First-principles data

cubic CdLi [Fd3̄m, cubic] (in the LiAl lattice) was studied in DFT-r2SCAN, where its electronic DOS in a window of about ±0.2 eV centered on the Fermi energy equals 0.281 states/eV per atom and its average Fermi velocity equals 11.62 10⁵ m/s.
Within SevenNet-l3i5 (machine-learned potential), Nb4AsP3 [Pmm2] (-1.5% uniaxial strain along [010]) is found to have a cell volume per atom of 16.6 Å3/atom.
Within DFT-PBE, cubic STO (uniaxial strain ∥ [001]: +2%) is found to have a computed energy band gap of 1.78 eV. When unstrained SrTiO3 (Pm-3m) is measured, the band gap is 3.2 eV (bulk).
Within rev-vdW-DF2, Sc2GeSb2Se7 [P-3m1] is found to have a mass per unit volume of 5.244 g/cc, a ⟨dNN⟩ of 2.761 Å, a unit-cell edge length a of 3.955 Å, a c of 22.41 Å and an average distance from the Se site to its first coordination shell of 2.822 Å.
CrMoC2 [P4/mmm] was studied in DFT-PBEsol, where its elastic stiffness constant C12 equals 245.5 GPa, its elastic stiffness constant C13 equals 134.7 GPa, its elastic stiffness constant C33 equals 717.4 GPa, its elastic stiffness constant C44 equals 116.2 GPa and its largest single-site spin moment (m_max) equals 1.749 μ_B.
Within DFT (LDA), rhombohedral O₂SnTi [R3̄m, rhombohedral] is found to have a formation energy of -2.26 eV atom⁻¹.
Within DFT-PBE, orthorhombic HfN₄TiZr₂ [Pmm2, orthorhombic] ((001)-plane biaxial strain: +1%) is found to have a computed energy band gap of 0.00 eV.
rhombohedral GaO₃Sc [R3̄, rhombohedral] was studied in optB86b-vdW (remark: doubtful: it includes the strain energy of another functional's geometry), where its formation energy equals -2.88 eV atom⁻¹.